{"formula": "α-cristobalite SiO2(101) with 4.9 single silanols per nm²", "case": "B atom (bonded to 3 Br, and to O of the surface) of intact adsorbed BBr3, coverage 0.61 per nm²", "xc": "HSE06 ΔSCF on r2SCAN+rVV10 geometries", "remark": "its lab check passed, but had no case like this", "B 1s BE (vs. E_vac of the adsorbate-free surface, one-point calibration to experiment) [eV]": 198.39}
{"formula": "interstitially N-doped Σ9 (221)[11̄0] STGB in RuAl (structure type CsCl)", "case": "boundary loaded with 3.75 solute atoms per nm²", "xc": "r2SCAN + Landauer transport", "remark": "this method missed its lab check on pure metals' clean boundaries; may not be converged", "additional specific resistance due to the solute [fΩ m²]": 0.486, "ASR (area-specific resistance) [fΩ m²]": 1.34, "average probability of electron reflection [%]": 64.8, "Landauer conductance per unit area [×10¹⁵ S/m²]": 0.4852}